First-principles data

crystal, symmetry, functional, static relative permittivity
C8H20Br2CoO6, P-1, r2SCAN+rVV10 and HSE06, 3.5
AlInO6Sr3, R-3c, r2SCAN, 12.8
TiAuIn, F-43m, r2SCAN, 29.1
Ag3LiO2, Ibam, r2SCAN, 9.6
CaLiN, Pnma, r2SCAN, 12.1
Bi2NbRh2Y, Pmn2_1, r2SCAN, 26.1
Ca2O6SbY, R-3, r2SCAN, 17.4
SnNbMoO6, P42nm, r2SCAN+U and HSE06, 19.3
Ga2GeNiO6, C2/c, r2SCAN+U and HSE06, 9.9
Ba2O5Sc2, Ima2, r2SCAN, 18.3
O2Pu, Fm-3m, r2SCAN and HSE06, 17.9
NaEuGeO4, Pnma, r2SCAN and HSE06, 9.2
B11Li6O22Rb5, C2, r2SCAN, 6.8
Sn2SrTe3, P-3m1, r2SCAN and r2SCAN+rVV10, 121.0
BiO3Sc, R3c, r2SCAN, 35.2
BaGaLaO4, P2_12_12_1, r2SCAN, 21.4